DFT results

Q: What does DFT (PBE) give for SnSrTi2O6 in P4/mmm?
A: The volumetric mass density is 5.384 g/cm3, the mean nearest-neighbour distance is 2.133 angstrom, the cell parameter a is 3.944 angstrom, the cell parameter along the c axis is 7.893 angstrom and the average of the 12 shortest interatomic distances from the Sn site is 2.801 angstrom.

Q: What does DFT (PBE) give for K2TaAsO6 in Fm-3m?
A: The volumetric mass density is 6.069 g/cm3, the mean nearest-neighbour distance is 2.068 angstrom, the cell parameter a is 7.779 angstrom and the average first-shell bond length around the K site is 2.751 angstrom.

Task: estimate the DFT (PBE) result for CdPbTe2 in P3m1.
Answer: volumetric mass density 5.727 g/cm3, mean nearest-neighbour distance 2.977 angstrom, cell parameter a 4.721 angstrom, cell parameter along the c axis 34.54 angstrom and average of the 4 shortest interatomic distances from the Pb site 3.162 angstrom

Q: What does r2SCAN meta-GGA give for Ga4C in R-3m?
A: The volumetric mass density is 6.263 g/cm3, the mean nearest-neighbour distance is 2.421 angstrom, the cell parameter a is 3.213 angstrom, the cell parameter along the c axis is 25.88 angstrom and the min. NN distance for Ga is 2.151 angstrom.

Experimentally, Fe (Fm-3m) has a density of 7.65 g/cm³ (γ, fcc, high-temperature phase) and a = 3.647 Å (γ, fcc, phase stable above 912 C).
Q: What does DFT (PBE) give for fcc Fe (remark: not the ground state)?
A: The volumetric mass density is 8.804 g/cm3, the mean nearest-neighbour distance is 2.461 angstrom, the cell parameter a is 3.480 angstrom and the average of the 12 shortest interatomic distances from the Fe site is 2.461 angstrom.

Task: estimate the DFT (PBEsol) result for Hg5S4Se in R3m.
Answer: volumetric mass density 7.675 g/cm3, mean nearest-neighbour distance 2.557 angstrom, cell parameter a 4.197 angstrom, cell parameter along the c axis 51.49 angstrom and average of the 4 shortest interatomic distances from the Hg site 2.572 angstrom

Experimentally, TiGe (orthorhombic, Pmm2) has a density of 5.86 g/cm³.
Q: What does r2SCAN meta-GGA give for TiGe in P-3m1?
A: The volumetric mass density is 4.915 g/cm3, the mean nearest-neighbour distance is 2.504 angstrom, the cell parameter a is 4.340 angstrom, the cell parameter along the c axis is 9.984 angstrom and the average of the 4 shortest interatomic distances from the Ti site is 2.589 angstrom.

Q: What does rVV10 give for SnGeS4 in P-3m1?
A: The volumetric mass density is 4.019 g/cm3, the mean nearest-neighbour distance is 2.547 angstrom, the cell parameter a is 3.619 angstrom, the cell parameter along the c axis is 11.64 angstrom and the average of the 3 shortest interatomic distances from the S site is 2.547 angstrom.